DFT results

Q: What does PBEsol ΔSCF on r²SCAN+rVV10 geometries give for a surface Zr atom (bonded to 6 O, and to Cl of the adsorbate; 1.3 Å below the adsorbate-free surface's top heavy atom; one of 3 alike) beside reacted SiMe2Cl2 (split into C2H6ClSi (on O and Zr) and Cl (on Zr)) on bare (-111) surface of monoclinic ZrO2 (coverage 0.75 per nm²) (remark: its lab check passed, but had no case like this; other products may be lower; less sure for a transition metal in a compound)?
A: The Zr 3d5/2 core-level shift with respect to the substrate line is 0.07 eV.

Task: estimate the RPBE//rev-vdW-DF2 result for the reaction cyclo[CH(SiCl3)CHCHCHCH]* → cyclo[CH(SiCl2)CHCHCHCH]* + Cl* on Si/Ti-terminated Ti5Si3(0001) (remark: the program warned about an electronic state).
Answer: reaction barrier measured from the adsorbed reactant 0.68 eV and ETS relative to the gas-phase reactant 0.14 eV

Q: What does HSE06 on r²SCAN geometries give for the 108 O atoms in amorphous indium gallium oxide with an atomic In:Ga ratio of 3:1 (defect-free, quenched sample 7) (remark: such values missed their lab check; a learned potential made the glass)?
A: The absolute oxygen-17 quadrupolar coupling C_Q averaged over all oxygen atoms is 3.69 MHz, the mean oxygen-17 quadrupolar coupling magnitude C_Q for the 46 atoms with 3 metal nearest neighbours is 4.97 MHz and the mean oxygen-17 quadrupolar coupling magnitude C_Q for the 61 atoms with 4 metal nearest neighbours is 2.74 MHz.

Q: What does r²SCAN on HSE06 geometries give for a Ga_{Al}-v_{N} pair in wurtzite aluminium nitride (charge -2, spin 1/2, about Cs symmetry, nucleus: Al with 3 N at 1.99 to 2.01 Å, with the most spin)?
A: The quadrupole coupling constant CQ(²⁷Al) is 4.95 MHz and the Voronoi atomic spin population ρ is 0.247 electrons.

Task: estimate the r2SCAN result for C on Al's site next to Zn on Al's site in alpha-Al2O3 in R-3c (charge +1, C1 symmetry, local vibrational mode: the 2nd highest of 3).
Answer: fractional contribution of the defect's carbon atom to the kinetic energy of the mode 0.75, fractional contribution to the mode's kinetic energy from the larger contributor of 2 oxygen atoms 1.30 Å from the defect's carbon 0.11, fraction of the mode's kinetic energy on an O atom 1.30 Å from the defect's C (smaller fraction of 2 such atoms) 0.10 and inclination to the c axis of the motion of the carbon atom in the defect 90 °

Q: What does r2SCAN give for Ru diffusion along the Σ9 (221)[1-10] symmetric tilt grain boundary in fcc Ir (remark: this method missed its lab check; not relaxed in its magnetic state)?
A: The segregation energy relative to the most stable site in bulk Ir (negative = favourable) is -0.06 eV.

Q: What does RPBE on rescaled r²SCAN geometries give for an extra B atom in amorphous Ti37Al27C36 (in one cell, at the highest saddle of the easiest endless path, with nearby atoms Al 2.01, Al 2.03, Al 2.20, Al 2.29, Ti 2.29 Å away, without zero-point energy) (remark: not checked against measurements; for H in metallic glasses such barriers are mostly above the measured ones; a learned potential made the glass)?
A: The Ea for permeation per atom, referenced to α-rhombohedral B is 1.59 eV.

Q: What does harmonic transition-state theory on optB88-vdW//rev-vdW-DF2 give for Mo(CO)5* dissociation to Mo(CO)4* + CO* on β-Mo2N(001) (Mo/N termination) (remark: the same calculation in rev-vdW-DF2 missed its lab check on barriers; only an estimate, as no saddle converged)?
A: The lg(k_fwd/s⁻¹) at 200 °C is 11.3, the lg(k_fwd/s⁻¹) at 300 °C is 11.5 and the lg(k_fwd/s⁻¹) at 400 °C is 11.6.

Q: What does rev-vdW-DF2 give for adsorbed Cl2 on bare Pt(111) (coverage 0.94 per nm², reacted: split into 2 × Cl (on Pt), 1 Cl-Cl bond opened)?
A: The shortest bond from adsorbate Cl to surface Pt is 2.48 angstrom.

Task: estimate the r²SCAN+rVV10 result for the W/o-HfO2/W stack in short circuit ((001)-oriented Pca2_1 film, (110)-oriented metal) (8 cation planes thick, bcc W strained to fit the film, abrupt single-domain model, polarization counted from cubic fluorite, with 1/2 N added for each outermost cation at its top interface, polarized toward the top interface, planes counted from the interface that the polarization points away from) (remark: not checked against measurements).
Answer: local density of states at the Fermi energy in cation plane 1 0.10 per eV per cation, local density of states at the Fermi energy in cation plane 2 0.0063 per eV per cation, local density of states at the Fermi energy in cation plane 3 0.00031 per eV per cation, local density of states at the Fermi energy in cation plane 4 2.1e-05 per eV per cation, local density of states at the Fermi energy in cation plane 5 2.9e-05 per eV per cation and local density of states at the Fermi energy in cation plane 6 0.00033 per eV per cation

Q: What does PBEsol give for the band of the symmetric C-H stretch of CH2 bonded to two C (one mode per cell) at the reacting site after the step N-H* + Ru(EtCp)(dmpd) → N-Ru(EtCp)* + Hdmpd (dmpd = 2,4-dimethylpentadienyl) on β-Si3N4(0001) covered with NH2 (6.0 nm⁻²) and NH (6.0 nm⁻²) (1.5 nm² cell) (remark: not checked against measurements; the product may have lower forms)?
A: The integrated IR absorption intensity per cell, polarised along the surface normal is 14 km/mol.

Task: estimate the HSE06 result for N on O's site in hexagonal La2O3 in P-3m1 (net spin 1 μB at charge +6 and 0 μB at charge +5, in a metastable form at charge +5) (remark: it has rearranged away from the named sites; one charge is never the lowest (negative U); an unsure charge correction; such values missed their lab check).
Answer: ħΩ (charge +6, +6/+5 configuration coordinate) 31 meV, E(q = +5, Req of q = +6) − E(q = +5, Req of q = +5) 1.73 eV, Huang–Rhys factor in charge state +5, starting from the geometry of charge state +6 46, ħΩ (charge +5, +6/+5 configuration coordinate) 35 meV and free-to-bound emission linewidth at 0 K (electron capture in charge state +6) 0.60 eV

Task: estimate the LAK on r²SCAN geometries result for an O atom (bonded to 4 Zn; 2.99 Å from the defect) at interstitial H (charge +1; as a hydroxyl; nearest metals Zn at 2.3 Å, Zn at 2.5 Å, Zn at 2.5 Å, Zn at 2.5 Å and In at 2.6 Å) in amorphous In-Zn oxide (In:Zn = 1:3) (remark: such values missed their lab check; a learned potential made the glass).
Answer: ¹⁷O quadrupole coupling constant (C_Q) -1.84 MHz

Task: estimate the HSE06 result for a N_{O}-v_{In} pair in c-diindium trioxide (charge +1, spin 1/2, on the In site with 6 O at a mean 2.19 Å, about C1 symmetry, nucleus: In with 6 O at 2.14 to 2.25 Å, 3.0 Å from the atom with the most spin) (remark: this charge is never the stable one).
Answer: quadrupolar coupling constant CQ of ¹¹⁵In 152 MHz, electric field gradient asymmetry parameter 0.30, Voronoi atomic spin population ρ 0.009 electrons, site-projected net spin of s character (PAW sphere) 0.005 electrons, p contribution to the site's PAW-sphere spin magnetisation 0.004 electrons and d contribution to the site's PAW-sphere spin magnetisation 0.002 electrons

Q: What does HSE06 give for a V_Si + 4H complex near the amorphous SiO2/amorphous InGaZnO4 interface (1.8 Å into the amorphous SiO2 from interface 1) (remark: one site in one model; includes a wider rearrangement of the stack; this method missed its lab check)?
A: The E(+2/+1) − EV, with EV of amorphous InGaZnO4 is 0.69 eV.

Q: What does optB88-vdW//rev-vdW-DF2 give for the dissociation of adsorbed SiH2Cl2 into adsorbed SiHCl2 and adsorbed H on the Si-terminated (011) surface of IrSi (b < a < c setting) precovered with 19.1 Ir per nm² (1.57 nm² cell) (remark: the same calculation in rev-vdW-DF2 missed its lab check on clean surfaces' barriers; the saddle is mainly another motion than the bond's breaking; the clean surface's value is doubtful)?
A: The coverage-induced shift of the transition-state energy from its clean-surface value, both relative to the gas phase is -0.28 eV.

Q: What does harmonic transition-state theory on rev-vdW-DF2 give for the reaction Al(CH3CH(CH2)CH3)(Cp)* → Al(Cp)* + CH3CH(CH2)CH3* on Al/Cu-terminated η2-CuAl(001) (axes b < c < a) (remark: this method missed its lab check on barriers)?
A: The lg(k_fwd/s⁻¹) at 200 °C is 8.5, the lg(k_fwd/s⁻¹) at 300 °C is 9.2, the lg(k_fwd/s⁻¹) at 400 °C is 9.7 and the log10(k_rev/s⁻¹) at 300 °C, per site at unit coverages is 7.0.

Task: estimate the r²SCAN+rVV10//rev-vdW-DF2 result for Hf(MeCp)N adsorbed on Hf/N-terminated HfN(100) (remark: the same calculation in rev-vdW-DF2 missed its lab check).
Answer: formation energy ΔEf with respect to solid hafnium and gaseous CH4, NH3 and H2 4.77 eV

Task: estimate the rev-vdW-DF2 result for the band of the Mo-O stretch of O bonded to C and three Mo (mixed with the skeletal bend at Mo bonded to 10 Mo and O; the lower in wavenumber of 2 such; one mode per cell) at the reacting site before the step OMe* → H2C=O* + H* (earlier: OMe is adsorbed alone) on bare Mo(110) (1.1 nm² cell).
Answer: mean internuclear distance r of the bonds taking part in the stretch 2.216 angstrom

Q: What does r2SCAN give for Cl-doped Au Σ5 (210)[001] symmetric tilt grain boundary (fcc) (most stable site, one solute atom per 0.76 nm²)?
A: The r_min(Cl–Au) measured from the solute is 2.84 angstrom, the Bader charge of solute Cl is -0.46 e and the Voronoi cell volume of the Cl solute is 21.6 Å^3.

Q: What does r2SCAN give for the 48 Zn atoms in amorphous multicomponent oxide with In, Ga and Zn cations in a mole ratio of 1:1:4 (defect-free, quenched sample 5) (remark: such values missed their lab check; a learned potential made the glass)?
A: The mean absolute ⁶⁷Zn quadrupolar coupling constant C_Q over all sites is 22.3 MHz, the average absolute ⁶⁷Zn NQCC (C_Q) across the 39 sites bonded to 4 O atoms is 21.5 MHz and the average absolute ⁶⁷Zn NQCC (C_Q) across the 8 sites bonded to 5 O atoms is 21.6 MHz.

Task: estimate the r²SCAN+rVV10 result for the silicon (111) surface, fully fluorine-terminated with one F per top Si atom, after adsorbing 1.7 F per nm² (1.15 nm² cell) (remark: a rebuilt layer, which a real surface needn't reach; from a provisional projection).
Answer: mean ICOHP of the intact Si–Si back bonds before modification, for surface Si bonded to 1 F of the added atoms -5.69 eV and mean ICOHP of the intact Si–Si back bonds after modification, for surface Si bonded to 1 added F -5.85 eV

Task: estimate the HISS result for interstitial hydrogen near the interface between Si4O5N2 and Si(001) (1.3 Å into the Si from interface 1, bonded to 1 N at charge +1, bonded to 1 Si at charge -1) (remark: one site in one model; its rebonding leaves an atom further out short of a bond; its depth differs with its charge; the same calculation in HSE06 missed its lab check).
Answer: effective correlation energy U for defect charge q = 0 -0.72 eV

Q: What does HSE06 give for the point defect K_{i} in wurtzite cadmium(II) selenide (with the pure elements as reservoirs) (remark: a lower state may be missing; not checked against measurements)?
A: The defect formation energy at mid-gap is -0.76 eV, the energetically most favorable charge state, Fermi level halfway between VBM and CBM is 1 e and the charge-state +1 formation energy (EF at the VB maximum) is -1.55 eV.